DFT results

Within r2SCAN+rVV10//rev-vdW-DF2, the reaction Ru(C6H6)(tmm)(g) + 4 NH3(g) → Ru(s) + C6H6(g) + 4 HCN(g) + 7 H2(g) (tmm: trimethylenemethane) (remark: this method missed its lab check, putting depositions too far uphill) is found to have an electronic energy change of the reaction, ΔE of 7.99 eV, a ΔG$_{rxn}$ (200 °C, each gas at 1 bar) of 1.93 eV, a ΔG$_{rxn}$ (300 °C, each gas at 1 bar) of 1.00 eV and a ΔG$_{rxn}$ (400 °C, each gas at 1 bar) of 0.05 eV.
Trimethylgallium adsorbed on a-SiO$_2$ with an OH site density of 4.1 sites/nm² (in-plane cell area 1.45 nm²) was studied in optB88-vdW//r2SCAN+rVV10 (remark: not checked against measurements; one patch of a glass that a learned potential made; the slab has a lower form), where its molecular adsorption energy (negative if bound) equals -0.76 eV.
Within HSE06 on r2SCAN geometries, an O atom (bonded to 2 In and 2 Zn; 3.36 Å from the defect) at interstitial H (charge -1; as H on metal; nearest metals Zn at 1.7 Å, In at 2.0 Å, Zn at 2.4 Å, Ga at 3.2 Å and In at 3.2 Å) in amorphous mixed oxide of indium, gallium and zinc in the atomic proportions 4:2:3 (remark: such values missed their lab check; a learned potential made the glass; usually not the lowest form at this charge) is found to have a C_Q(¹⁷O) of 2.37 MHz.
loss of one Cl atom from adsorbed SiCl$_3$F to the surface, forming SiCl$_2$F* and Cl*, on Si-terminated Mo$_5$Si$_3$(110) was studied in optB88-vdW//rev-vdW-DF2 (remark: not checked against measurements), where its ΔE$_r$ (each adsorbed species calculated separately) equals -1.45 eV.
tetragonal (P42/nmc) HfO2 with Ca on 6.25% of the cation sites and compensating vacancies on 3.12% of the O sites (clamped to the polar phase's (111) plane at -2% biaxial strain, in its own lowest orientation, one quasi-random Hf30Ca2O62 cell) was studied in DFT-PBEsol (remark: not checked against measurements; the tetragonal cell is distorted, and is tetragonal only on average), where its minimum pseudocubic lattice parameter equals 5.064 Å, its median of the three pseudocubic lattice parameters equals 5.094 Å and its largest pseudocubic lattice parameter equals 5.117 Å.
Within r2SCAN+rVV10//rev-vdW-DF2, the formation of TiBr$_2$* and an adsorbed nitrogen atom from TiNBr$_2$* on nitrogen/titanium-terminated TiN(100) (remark: this method puts whole depositions too far uphill) is found to have a ΔE$_r$ (each adsorbed species calculated separately) of 2.91 eV.
Within scalar-relativistic r2SCAN, the isolated neutral He–Mo diatomic system (lowest electronic state found, classical scattering, repulsive part of the potential, vs. center-of-mass energy) (remark: not checked against measurements) is found to have a MTCS at 100 eV of 1.61 Å², a MTCS at 300 eV of 0.813 Å², a MTCS at 1000 eV of 0.325 Å² and a MTCS at 3000 eV of 0.113 Å².
A recoiling Si atom in cubic Si (elemental silicon) [Fd$\bar{3}$m] (4-fold coordinated by Si, 144 atoms in the cell, 0 K, knock-on direction ≈3° from [110] and 37° from an outward bond vector, Si atom 3.8 Å ahead and 0.2 Å off that line, one run with recoil energy 14.3 eV) was studied in HSE06 on r2SCAN geometries (remark: not checked against measurements), where its highest potential energy of any trajectory frame, referenced to the ideal crystal equals 12.99 eV.
The reaction [C2H5O]* + Hf(NMe2)4 → NMe2* + [C2H5O]Hf(NMe2)3 (Hf(NMe2)4 = tetrakis(dimethylamido)hafnium) at a full inhibitor layer of ethanol (bound by EtOH + OH* → C2H5O* + H2O; 4.5 per nm²) on hydroxylated m-ZrO$_2$($\bar{1}$11) with 4.5 × 10¹⁴ bridging OH/cm² (1.33 nm² supercell, gas pressure 10 Pa) was studied in transition-state theory on ωB97M-V//r2SCAN+rVV10 (remark: not checked against measurements; from a constrained structure, not a true saddle; other bonds change too; with estimated vibrations), where its log10(k_−1/s⁻¹) for the reverse step at 250 °C equals 8.5.
The reaction GeH4(g) + H* → GeH3* + H2(g) (exchange with a surface group; the molecule's Ge atom gives one of its own H atoms to the leaving group, and takes the surface's) at a surface Si atom on H-covered Si(001)-2×1, with one C atom just under the site (in-plane supercell area 2.36 nm²) was studied in RPBE//r2SCAN+rVV10 (remark: not checked against measurements), where its ΔE‡ (from the adsorbed state) equals 1.99 eV, its energy of the transition state above the separated reactants equals 2.19 eV, its backward barrier from the adsorbed products equals 2.11 eV and its overall kinetic barrier for reaction and desorption (largest cumulative climb between any state and a later one) equals 2.19 eV.
Within DFT-r2SCAN, a free-standing 0.65 nm diameter [0001] nanowire of NbSi2 [P6222] (15 atoms per repeat, as Nb5Si10) (remark: this method missed its lab check on elements' work functions; partly reconstructed from the ideal cut) is found to have a work function Φ of 4.55 eV.
Within DFT-r2SCAN, an In atom (bonded to 6 O; 3.73 Å from the defect) at an O vacancy (charge 0; the missing O was bonded to 4 In; nearest metals In at 1.9 Å, In at 2.1 Å, In at 2.2 Å, In at 2.6 Å and In at 3.6 Å) in amorphous indium-gallium oxide (2:1 In:Ga) (remark: such values missed their lab check, which had only other elements; a learned potential made the glass; it may ionize in a larger cell) is found to have a ¹¹⁵In C_Q of -195 MHz and a η$_Q$ of 0.38.